When Be/Si co-substituted wurtzite AlN with cation-site fractions of 8.33% Be and 8.33% Si (stress-free, one quasi-random Al40Be4Si4N48 cell, uniform polarization reversal through the layered hexagonal structure) is calculated with r2SCAN (remark: the same calculation in r2SCAN+rVV10 missed its lab check; real films switch at far lower fields), the intrinsic coercive field from the path's steepest slope (forward) is 31.2 MV/cm and the intrinsic coercive field from the path's steepest slope (backward) is 31.9 MV/cm.
We ran LDA on HfO2 (Pca2₁) doped with Sn at 6.25% of the cation sublattice ((001) film at -2% biaxial strain, one quasi-random Hf30Sn2O64 cell, uniform polarization reversal through the tetragonal structure) (remark: the same calculation in r2SCAN+rVV10 missed its lab check; real films switch at far lower fields) and found that its intrinsic coercive field from the path's steepest slope (forward) is 19.2 MV/cm and its intrinsic coercive field from the path's steepest slope (backward) is 19.7 MV/cm.
When O-doped wurtzite AlN with O on 6.25% of anion sites and charge-compensating vacancies on 2.08% of cation sites ((0001) film at -2% biaxial strain, Al47N45O3 cell, uniform polarization reversal through the layered hexagonal structure) is calculated with r2SCAN+rVV10 (remark: this method missed its lab check; real films switch at far lower fields), the intrinsic coercive field from the path's steepest slope (forward) is 46.6 MV/cm and the intrinsic coercive field from the path's steepest slope (backward) is 46.6 MV/cm.
We ran PBEsol on wurtzite Al0.75Sc0.25N alloyed with Hf at 2.08% of the metal sites and C at 2.08% of the non-metal sites (stress-free, one quasi-random Al35Sc12HfCN47 cell, uniform polarization reversal through the layered hexagonal structure) (remark: the same calculation in r2SCAN+rVV10 missed its lab check; real films switch at far lower fields) and found that its intrinsic coercive field from the path's steepest slope (forward) is 11.6 MV/cm and its intrinsic coercive field from the path's steepest slope (backward) is 12.2 MV/cm.
When polar orthorhombic (Pca21) Hf0.5Zr0.5O2 with Y on 6.25% of the cation sites and H on 3.12% of the anion sites (stress-free, one quasi-random Hf15Zr15Y2O62H2 cell, uniform polarization reversal with oxygen crossing the cation planes, through Pbcm) is calculated with r2SCAN (remark: the same calculation in r2SCAN+rVV10 missed its lab check; real films switch at far lower fields), the intrinsic coercive field from the path's steepest slope (forward) is 15.7 MV/cm and the intrinsic coercive field from the path's steepest slope (backward) is 15.5 MV/cm.
When the polar Pca2₁ phase of ZrO2 with 6.25 cat.% Ba and 6.25 cat.% W (stress-free, one quasi-random Zr28Ba2W2O64 cell, uniform polarization reversal with the polar and spacer layers swapping roles) is calculated with PBEsol (remark: the same calculation in r2SCAN+rVV10 missed its lab check; real films switch at far lower fields), the intrinsic coercive field from the path's steepest slope (forward) is 6.4 MV/cm and the intrinsic coercive field from the path's steepest slope (backward) is 7.6 MV/cm.
When polar orthorhombic (Pca21) Hf0.5Zr0.5O2 with Ba on 6.25% of the cation sites and compensating vacancies on 3.12% of the O sites ((001) film at 0% biaxial strain, one quasi-random Hf15Zr15Ba2O62 cell, uniform polarization reversal with oxygen crossing the cation planes, through Pbcm) is calculated with r2SCAN (remark: the same calculation in r2SCAN+rVV10 missed its lab check; real films switch at far lower fields), the intrinsic coercive field from the path's steepest slope (forward) is 17.0 MV/cm and the intrinsic coercive field from the path's steepest slope (backward) is 17.4 MV/cm.
We ran r2SCAN on polar orthorhombic (Pca21) HfO2 with Al on 3.12% of the cation sites, Y on 3.12% of the cation sites and compensating vacancies on 1.56% of the O sites (stress-free, one quasi-random Hf30AlYO63 cell, uniform polarization reversal with oxygen crossing the cation planes, through Pbcm) (remark: the same calculation in r2SCAN+rVV10 missed its lab check; real films switch at far lower fields) and found that its intrinsic coercive field from the path's steepest slope (forward) is 16.5 MV/cm and its intrinsic coercive field from the path's steepest slope (backward) is 16.1 MV/cm.
When polar orthorhombic (Pca21) ZrO2 with Sc on 3.12% of the cation sites and H on 1.56% of the anion sites (stress-free, one quasi-random Zr31ScO63H cell, uniform polarization reversal with oxygen crossing the cation planes, through Pbcm) is calculated with PBEsol (remark: the same calculation in r2SCAN+rVV10 missed its lab check; real films switch at far lower fields), the intrinsic coercive field from the path's steepest slope (forward) is 14.1 MV/cm and the intrinsic coercive field from the path's steepest slope (backward) is 14.1 MV/cm.
When polar orthorhombic (Pca21) ZrO2 with Zn on 3.12% of the cation sites and compensating vacancies on 1.56% of the O sites ((001) film at -2% biaxial strain, one quasi-random Zr31ZnO63 cell, uniform polarization reversal with the polar and spacer layers swapping roles) is calculated with LDA (remark: the same calculation in r2SCAN+rVV10 missed its lab check; real films switch at far lower fields), the intrinsic coercive field from the path's steepest slope (forward) is 10.9 MV/cm and the intrinsic coercive field from the path's steepest slope (backward) is 8.6 MV/cm.
We ran r2SCAN+rVV10 on the polar Pca2₁ phase of Hf0.5Zr0.5O2 with 6.25 cat.% Ba and 12.5 cat.% Nb (stress-free, one quasi-random Hf13Zr13Nb4Ba2O64 cell, uniform polarization reversal with the polar and spacer layers swapping roles) (remark: this method missed its lab check; another path to the same state is lower; real films switch at far lower fields) and found that its intrinsic coercive field from the path's steepest slope (forward) is 11.3 MV/cm and its intrinsic coercive field from the path's steepest slope (backward) is 11.4 MV/cm.
When the polar Pca2₁ phase of Hf0.5Zr0.5O2 with 6.25 cat.% Y and 3.12 cat.% W (stress-free, one quasi-random Zr15Hf14Y2WO64 cell, uniform polarization reversal with the polar and spacer layers swapping roles) is calculated with r2SCAN (remark: the same calculation in r2SCAN+rVV10 missed its lab check; real films switch at far lower fields), the intrinsic coercive field from the path's steepest slope (forward) is 9.9 MV/cm and the intrinsic coercive field from the path's steepest slope (backward) is 10.3 MV/cm.
When wurtzite AlN with Zn on 8.33% of the cation sites and Ti on 8.33% of the cation sites ((0001) film at -3% biaxial strain, one quasi-random Al40Zn4Ti4N48 cell, uniform polarization reversal through the layered hexagonal structure) is calculated with r2SCAN+rVV10 (remark: this method missed its lab check; real films switch at far lower fields), the intrinsic coercive field from the path's steepest slope (forward) is 46.7 MV/cm and the intrinsic coercive field from the path's steepest slope (backward) is 46.4 MV/cm.
We ran r2SCAN on the polar Pca2₁ phase of HfO2 with 6.25 cat.% Y and 6.25 cat.% Nb ((001) film at -2% biaxial strain, one quasi-random Hf28Y2Nb2O64 cell, uniform polarization reversal with oxygen crossing the cation planes, through Pbcm) (remark: the same calculation in r2SCAN+rVV10 missed its lab check; real films switch at far lower fields) and found that its intrinsic coercive field from the path's steepest slope (forward) is 20.8 MV/cm and its intrinsic coercive field from the path's steepest slope (backward) is 21.3 MV/cm.
When Be/Sn co-substituted wurtzite AlN with cation-site fractions of 25% Be and 25% Sn (stress-free, one quasi-random Al24Be12Sn12N48 cell, uniform polarization reversal through the layered hexagonal structure) is calculated with PBEsol (remark: the same calculation in r2SCAN+rVV10 missed its lab check; real films switch at far lower fields), the intrinsic coercive field from the path's steepest slope (forward) is 25.0 MV/cm and the intrinsic coercive field from the path's steepest slope (backward) is 24.2 MV/cm.
When wurtzite AlN with Sr on 8.33% of the cation sites and Zr on 8.33% of the cation sites (stress-free, one quasi-random Al40Sr4Zr4N48 cell, uniform polarization reversal through the layered hexagonal structure) is calculated with PBEsol (remark: the same calculation in r2SCAN+rVV10 missed its lab check; real films switch at far lower fields), the intrinsic coercive field from the path's steepest slope (forward) is 29.8 MV/cm and the intrinsic coercive field from the path's steepest slope (backward) is 24.0 MV/cm.